Calculated properties

With r2SCAN meta-GGA, we obtain for La₂MgPt₄Si₃ in P4̄m2 an E_f of -1.14 eV atom⁻¹.